First-principles data

K2ZnV2O7 in P42/mnm / r2SCAN+U / crystallographic density D_x: 3.00 g/cm³ / energy relative to competing phases: -17 meV/atom
tetragonal BHf₅N₄ in I4/m / r2SCAN / crystallographic density D_x: 13.23 g/cm³ / energy relative to competing phases: -1 meV/atom / cohesive energy of the solid: 7.43 eV atom⁻¹ / density of states at the Fermi level: 0.23 per eV per atom
orthorhombic IrRhS₃ in Pca2₁ / r2SCAN+rVV10 / crystallographic density D_x: 8.31 g/cm³ / energy relative to competing phases: -1 meV/atom / cohesive energy of the solid: 5.11 eV atom⁻¹
h-BN-type MgO / r2SCAN / crystallographic density D_x: 3.04 g/cm³ / energy relative to competing phases: 62 meV/atom / cohesive energy of the solid: 5.19 eV atom⁻¹ [expt.: MgO (Fm-3m): cohesive energy 1000 kJ/mol (enthalpy of atomization); MgO (periclase, cubic, Fm-3m): density 3.6 g/cm³]
monoclinic Cs₂GeMgTe₄ in C2 / r2SCAN+rVV10 / crystallographic density D_x: 4.45 g/cm³ / energy relative to competing phases: 8 meV/atom / cohesive energy of the solid: 3.06 eV atom⁻¹
PaOsGe in Pnma / r2SCAN / crystallographic density D_x: 14.62 g/cm³ / energy relative to competing phases: 52 meV/atom / cohesive energy of the solid: 6.64 eV atom⁻¹ / density of states at the Fermi level: 0.61 per eV per atom
monoclinic Ag₂Bi₂O₇W in Cc / optB86b-vdW / crystallographic density D_x: 8.81 g/cm³ / energy relative to competing phases: 56 meV/atom
NiSi3P4 in Pmc21 / r2SCAN / crystallographic density D_x: 3.20 g/cm³ / energy relative to competing phases: 5 meV/atom / cohesive energy of the solid: 4.32 eV atom⁻¹
orthorhombic BaGaSi₅ in Pnma / r2SCAN / crystallographic density D_x: 4.00 g/cm³ / cohesive energy of the solid: 4.21 eV atom⁻¹ / density of states at the Fermi level: 0.153 per eV per atom
rhombohedral H₆IrY in R3̄m / r2SCAN / crystallographic density D_x: 6.97 g/cm³ / energy relative to competing phases: 75 meV/atom / cohesive energy of the solid: 3.61 eV atom⁻¹
MgSnP2 in I-42d / r2SCAN / crystallographic density D_x: 3.40 g/cm³ / energy relative to competing phases: -10 meV/atom / cohesive energy of the solid: 3.35 eV atom⁻¹
monoclinic GeHfLaNbO₁₆Zr₄ in P2₁ / r2SCAN / crystallographic density D_x: 6.49 g/cm³ / energy relative to competing phases: 58 meV/atom / cohesive energy of the solid: 7.08 eV atom⁻¹
KCu3O4 in P4/mmm / r2SCAN+U / crystallographic density D_x: 4.23 g/cm³ / energy relative to competing phases: 42 meV/atom
PaGeSb in P4/nmm / PBEsol / crystallographic density D_x: 9.86 g/cm³ / density of states at the Fermi level: 0.65 per eV per atom
ScTa2B6 in P6/mmm / r2SCAN / crystallographic density D_x: 9.41 g/cm³ / cohesive energy of the solid: 7.22 eV atom⁻¹ / density of states at the Fermi level: 0.195 per eV per atom
Nd10Bi5O11 in I4/m / r2SCAN+rVV10 / crystallographic density D_x: 7.74 g/cm³ / energy relative to competing phases: 77 meV/atom / density of states at the Fermi level: 0.21 per eV per atom